| Formula | Symmetry | measured | Theory | Calculated band gap [eV] |
|---|---|---|---|---|
| Ca<sub>3</sub>B<sub>2</sub>N<sub>4</sub> | C2/m, #12 | - | r2SCAN meta-GGA | 2.0 |
| CaSiF6 | R-3 | - | HSE06 hybrid DFT | 9.7 |
| CsNaRe2O8 | P-3m1 | - | DD-r²SCANH with spin-orbit coupling | 8.7 |
| PbSnS<sub>2</sub> (lead tin sulfide) | P2<sub>1</sub>/m, #11 | PbSnS2 (Pnma): optical gap = 1.05 eV | HSE06 hybrid DFT | 1.5 |